Calculated properties

| Compound | Space group | System | Theory | Remark | Result |
|---|---|---|---|---|---|
| Ti3IrCo2 | P-3m1 | (10-10) surface, 7.3 Å film | vdW-DF-cx | - | work function Φ 3.6 eV |
| rh-In$_2$O$_3$ | - | indium-site vanadium, 1 in 16 | TASK | - | net μ$_{spin}$ per cell 2 μB; largest single-site spin moment (m$_{max}$) 1.976 μB |
| ZnCaBa(100) surface | P4/nmm, no. 129 | 9.6 Å film | HSE06 hybrid DFT | - | calculated energy band gap 0.0 eV |
| In5GaP4Sb2 | P3m1 | neutral Sb-on-In antisite (site 3 of 5), 36-atom cell, from the pure elements | mBEEF | doubtful: it includes the strain energy of another functional's geometry | ΔE$_f$ 1.6 eV |
| Pt$_2$MoSiGe$_2$(110) surface | Pmc2$_1$, no. 26 | 9.9 Å film | PET-OMAD-S (machine-learned potential) | - | surface energy 1.8 J m-2 |
| Sn$_6$Cu$_2$Au$_3$Co(100) surface | C2/m, no. 12 | 19.4 Å film | r2SCAN+rVV10 | - | surface energy 1.1 J m-2 |
| ilmenite SnZnO$_3$ | - | zinc-site beryllium (Be$_{Zn}$), 1 in 8 | r2SCAN meta-GGA | - | lattice constant a 5.271 Å; lattice constant c 14.14 Å; average bond length at the dopant site (6 nearest neighbors) 2.279 Å; per-atom volume change ΔV/V$_0$ -0.492 % |
| WZrSi | - | slab model of the (001) surface, about 8 Å thick (on the ordered crystal's own axes) | vdW-DF-cx | - | work function Φ 3.9 eV |